Computed values

Crystal  System  Functional  Remark  ΔH(298 K) of reaction [eV]
reaction MoO2(acac)2(g) + 1/2 CH3OH(g) → Mo(s) + 13/2 CO(g) + 4 CH4(g)  acac: acetylacetonate  ωB97M(2) with measured sublimation enthalpies  the same calculation in ωB97M-V missed its lab check  3.48
gas–solid reaction 5 Mo(C6H6)2(g) + 3/2 Si2H6(g) → Mo5Si3(s) + 10 C6H6(g) + 9/2 H2(g)  -  ωB97M-V with measured sublimation enthalpies and rev-vdW-DF2's formation energy of the solid  this method missed its lab check  -14.61
reaction Cu(hfac)2(g) + SiH4(g) → Cu(s) + SiH3OC(CF3)(CHC(CF3)(O))(g) + Hhfac(g)  Hhfac: hexafluoroacetylacetone (enol), hfac: hexafluoroacetylacetonate  ωB97M(2) with measured sublimation enthalpies  the same calculation in ωB97M-V missed its lab check  -1.13
the reaction Co(iPr-dad)2(g) + 2 SiH3Cl(g) → CoSi2(s) + 2 iPr-dad(g) + 2 H2(g) + 2 HCl(g)  iPr-dad: 1,4-diisopropyl-1,4-diazabutadiene  ωB97M(2) with measured sublimation enthalpies and rev-vdW-DF2's formation energy of the solid  the same calculation in ωB97M-V missed its lab check  0.35